Mo2C (Pbcn), B migration by the interstitial mechanism, at the highest saddle for diffusion in three dimensions, B next to 1 C and 2 Mo by r²SCAN -> shortest B-C interatomic distance 1.58 Å, shortest B-Mo interatomic distance 1.96 Å, separation of the boron atom from the closest ideal B-neighboring molybdenum lattice site 1.53 Å, boron hopping distance 1.84 Å
gaseous BMe2(acac)⁻, doublet, anion of: (acetylacetonato)dimethylborane by ωB97X-D3(BJ) -> shortest central atom–ligand distance d(B–C) 1.623 Å, longest B–C distance from the central atom to a ligand 1.637 Å, B–O distance (center to ligand) 1.524 Å, angle C-B-C 114 degrees, θ$_{min}$(C–B–O) 108 degrees, widest C–B–O angle 109 degrees